Computed values

## C6Ir2Ta2Ti5 [R-3m, rhombohedral]
r2SCAN results
elastic shear modulus: 156 GPa
E-modulus: 393 GPa

## Ge2Hf4N3 [P6_3/mmc, hexagonal], neutral V_Ge, at the Ge-rich extreme
r2SCAN results
E_form: 0.54 eV

## Li24NiP4Zn7 [P3m1, trigonal]
PBEsol results
magnetization M: 0.00 Bohr magnetons per atom

## CLa3Sb (10-10) [P6_3/mmc, hexagonal]
r2SCAN results
surface energy per unit area: 0.54 J/m2

## Ni2Pt [C2/c]
r2SCAN results
elastic shear modulus: 84 GPa
E-modulus: 225 GPa

## Co4Cu3Hf4Mg3Sb7 [Imm2, orthorhombic]
r2SCAN results
ΔHf: -0.51 eV per atom

## Mg4N6Ti3 [R-3m, rhombohedral]
r2SCAN results
atomic volume: 10.6 Å^3/atom

## Cs2SnTe4 [P-1, triclinic]
HSE06 results
calculated electronic band gap: 1.45 eV

## PbMg7Ga8Se12S8 [P3m1]
HSE06+D3 results
atomic volume: 21.7 Å^3/atom

## AuHg2Sn [Cmce, orthorhombic]
r²SCAN+rVV10 results
mass density: 12.54 g/cc
decomposition energy (negative if stable): 108 meV/atom
cohesive energy of the solid: 2.15 eV per atom
N(EF): 0.41 per eV per atom

## CdMg2N2 [P-3m1, trigonal]
HSE06 results
calculated Eg^dir: 1.89 eV
calculated electronic band gap Eg with SOC included: 1.49 eV

## Fe4O13Sr6 [Cmmm, orthorhombic]
r²SCAN+U results
atomic volume: 13.2 Å^3/atom

## Bi2Li2RbSbSe3Te3 [P3m1, trigonal], spin polarization neglected
r²SCAN+rVV10 results
atomic volume: 28.9 Å^3/atom

## Be6Cu2Pd [R-3m, rhombohedral]
r²SCAN+rVV10 results
ΔHf: -0.23 eV per atom

## ZnGa2P4H4 [I-4]
HSE06 results
magnetization M: 0.00 Bohr magnetons per atom

## Ca2Mo2O12ReTl [P2/c, monoclinic]
r2SCAN results
Wulff shape flatness: 3.32
area fraction of the dominant facet family in the Wulff shape: 66 %
mean surface energy of the equilibrium morphology: 0.23 J/m2

## NaPd3AsP5 [Cc]
r2SCAN results
atomic volume: 17.6 Å^3/atom

## Al2Cu3Sr [Pnma, orthorhombic]
r2SCAN results
calculated electronic band gap: 0.00 eV

## BeSiTi (013) [Pnma, orthorhombic]
r2SCAN results
surface energy per unit area: 2.12 J/m2

## LaRh2Si2 [I4/mmm], (103) surface
r2SCAN results
surface energy per unit area: 1.39 J/m2

## Ag2MnCrSe4 [R3m]
r²SCAN+rVV10 results
ΔHf: -0.53 eV per atom

## Ba2O6PbTi (210) [Fm-3m, cubic]
r2SCAN results
surface energy per unit area: 0.98 J/m2

## BaSnF4 [P4/nmm]
DD-r²SCANH with spin-orbit coupling results
bandgap difference (lowest direct − fundamental, DD-r2SCANH): 0.05 eV

## ordered Zr2W1.5Mo1.5Re (010) [C2/m, monoclinic]
r2SCAN results
surface energy per unit area: 3.04 J/m2